{"formula": "Ca3AsN", "sg": "Pm-3m, #221", "xc": "r2SCAN", "volumetric mass density [g/cm^3]": 3.26, "formation energy with respect to competing phases [meV/atom]": 6, "cohesive energy per atom [eV/atom]": 4.07}
{"formula": "K2MgNbF6", "sg": "Fm-3m, #225", "xc": "r2SCAN", "volumetric mass density [g/cm^3]": 3.55, "formation energy with respect to competing phases [meV/atom]": 182, "cohesive energy per atom [eV/atom]": 4.59}
{"formula": "PdF4", "sg": "R3", "xc": "r2SCAN", "volumetric mass density [g/cm^3]": 3.84, "formation energy with respect to competing phases [meV/atom]": 68, "cohesive energy per atom [eV/atom]": 2.82}
{"formula": "YAsS", "sg": "P4/nmm, #129", "xc": "r2SCAN", "volumetric mass density [g/cm^3]": 5.25, "formation energy with respect to competing phases [meV/atom]": 18, "cohesive energy per atom [eV/atom]": 5.10, "density of states at the Fermi level [per eV per atom]": 0.066}
{"formula": "NdNiGa", "sg": "Pnma", "case": "no spin", "xc": "PBE", "volumetric mass density [g/cm^3]": 7.77, "density of states at the Fermi level [per eV per atom]": 0.64}
{"formula": "Ca4BiO(BO3)3", "sg": "Cm, #8", "xc": "r2SCAN", "volumetric mass density [g/cm^3]": 4.06, "formation energy with respect to competing phases [meV/atom]": 10, "cohesive energy per atom [eV/atom]": 6.06}
{"formula": "CsTiNbO5", "sg": "Pnma", "xc": "r²SCAN+rVV10", "volumetric mass density [g/cm^3]": 4.81, "formation energy with respect to competing phases [meV/atom]": -18, "cohesive energy per atom [eV/atom]": 6.37}
{"formula": "GdFeO3 perovskite", "xc": "PBE", "volumetric mass density [g/cm^3]": 7.42, "formation energy with respect to competing phases [meV/atom]": 3, "cohesive energy per atom [eV/atom]": 5.97, "experiment": "density = 7.52 g/cm³ (orthorhombic perovskite)"}